ωB97M-V with measured sublimation enthalpies and rev-vdW-DF2's formation energy of the solid predicts that the reaction Ni(iPr-amd)2(g) + 2 SiH2I2(g) → NiSi2(s) + 2 CH3CH(CH3)NCHCH3(g) + 2 CH3CN(g) + C2H2(g) + 2 H2(g) + 4 HI(g) (iPr-amd: N,N'-diisopropylacetamidinate) (remark: this method missed its lab check) has a reaction enthalpy ΔH at T = 298 K of 5.58 eV. ωB97M-V with measured sublimation enthalpies and rev-vdW-DF2's formation energy of the solid gives the reaction MoH2Cp2(g) + 2 SiH4(g) → MoSi2(s) + CpH(g) + 3/2 C2H4(g) + C2H2(g) + 3 H2(g) (remark: this method missed its lab check) a reaction enthalpy ΔH at T = 298 K of -0.24 eV. ωB97M(2) with measured sublimation enthalpies gives the reaction Ni(Me-amd)2(g) → Ni(s) + CH3NC(CH3)NCH2(g) + CH3CHNCH3(g) + HCN(g) + H2(g) (Me-amd: N,N'-dimethylacetamidinate) (remark: the same calculation in ωB97M-V missed its lab check) a reaction enthalpy ΔH at T = 298 K of 2.48 eV. CCSD(T) with measured sublimation enthalpies gives W(CH3)6(g) + 6 O2(g) → W(s) + 6 CO2(g) + 9 H2(g) a reaction enthalpy ΔH at T = 298 K of -26.93 eV. ωB97M-V with measured sublimation enthalpies predicts that the reaction Pt(MeCp)(CH3)3(g) + CH3CH2OH(g) → Pt(s) + cyclo[C(CH2)CHCHCHCH](g) + CH3CHO(g) + 3 CH4(g) (remark: this method missed its lab check) has a reaction enthalpy ΔH at T = 298 K of -1.65 eV. ωB97M-V with measured sublimation enthalpies and rev-vdW-DF2's formation energy of the solid predicts that the reaction TaH3Cp2(g) + 6 SiH2I2(g) → TaSi2(s) + cyclo[CH(SiH3)CHCHCHCH](g) + 3 SiI4(g) + 5/3 CH3CCH(g) + 31/6 H2(g) (remark: this method missed its lab check) has a reaction enthalpy ΔH at T = 298 K of 1.37 eV. ωB97M-V with measured sublimation enthalpies and rev-vdW-DF2's formation energy of the solid gives the reaction Cu(acac)2(g) + Al(CH3)3(g) + 5/2 H2(g) → CuAl(s) + 2 CH3C(O)CHCCH2(g) + 3 CH4(g) + 2 H2O(g) (acac: acetylacetonate) (remark: this method missed its lab check) a reaction enthalpy ΔH at T = 298 K of 0.58 eV. ωB97M-V with measured sublimation enthalpies and rev-vdW-DF2's formation energy of the solid gives the reaction 5 TiCl4(g) + 13 SiH3N(CH3)2(g) → Ti5Si3(s) + 13 CH3NCH2(g) + 10 SiCl2(g) + 26 H2(g) (remark: this method missed its lab check) a reaction enthalpy ΔH at T = 298 K of 28.66 eV. ωB97M(2) with measured sublimation enthalpies and rev-vdW-DF2's formation energy of the solid predicts that the reaction NbCp(CO)4(g) + 4 SiH3Cl(g) → NbSi2(s) + 2 SiH2Cl2(g) + 5/3 CH3CCH(g) + 4 CO(g) + 19/6 H2(g) (remark: the same calculation in ωB97M-V missed its lab check) has a reaction enthalpy ΔH at T = 298 K of 2.25 eV. CCSD(T) with measured sublimation enthalpies predicts that the reaction Ir(hfac)(CO)2(g) + 15/2 O3(g) → Ir(s) + 5/2 CF2O(g) + 9/2 CO2(g) + 15/2 O2(g) + HF(g) (hfac: hexafluoroacetylacetonate) has a reaction enthalpy ΔH at T = 298 K of -28.75 eV. ωB97M(2) with measured sublimation enthalpies and rev-vdW-DF2's formation energy of the solid gives the reaction 2 NiCp2(g) + 3 Al(CH3)3(g) + 13/2 H2(g) → Ni2Al3(s) + 4 CpH(g) + 9 CH4(g) (remark: the same calculation in ωB97M-V missed its lab check) a reaction enthalpy ΔH at T = 298 K of -7.94 eV. ωB97M(2) with measured sublimation enthalpies gives the reaction Co(Me-amd)2(g) + 7/4 SiH(CH3)3(g) → Co(s) + 7/4 Si(CH3)3(N(C(CH3)(NCH3))(CH3))(g) + 1/4 N2(g) + CH4(g) (Me-amd: N,N'-dimethylacetamidinate) (remark: the same calculation in ωB97M-V missed its lab check) a reaction enthalpy ΔH at T = 298 K of -2.71 eV. ωB97M(2) with measured sublimation enthalpies and rev-vdW-DF2's formation energy of the solid predicts that the reaction Ni(EtCp)2(g) + SiH4(g) → NiSi(s) + EtCpH(g) + cyclo[C(CHCH3)CHCHCHCH](g) + 2 H2(g) (EtCpH: 1-ethylcyclopentadiene) (remark: the same calculation in ωB97M-V missed its lab check) has a reaction enthalpy ΔH at T = 298 K of 0.14 eV. CCSD(T) with measured sublimation enthalpies and rev-vdW-DF2's formation energy of the solid gives the reaction Ti(CH3)2Cp2(g) + 2 SiH3CH3(g) → TiSi2(s) + 14/3 CH3CCH(g) + 14/3 H2(g) a reaction enthalpy ΔH at T = 298 K of 7.53 eV. CCSD(T) with measured sublimation enthalpies predicts that the reaction 3 MoO2Br2(g) + 8 HCOOH(g) → Mo(s) + 2 MoOBr3(g) + 8 CO2(g) + 4 H2(g) + 4 H2O(g) has a reaction enthalpy ΔH at T = 298 K of -1.86 eV. CCSD(T) with measured sublimation enthalpies and rev-vdW-DF2's formation energy of the solid predicts that the reaction ScCp2Cl(g) + 5 Al(CH3)3(g) + 1/2 H2(g) → Al3Sc(s) + AlCp(g) + AlCl(g) + CpH(g) + 15 CH3(g) has a reaction enthalpy ΔH at T = 298 K of 29.28 eV.